{"formula": "TiCoPt", "sg": "Cmcm", "case": "compare: mixture", "xc": "RPBE against the same mixture relaxed again", "energy in RPBE above the mixture of its competing phases [meV per atom]": -5}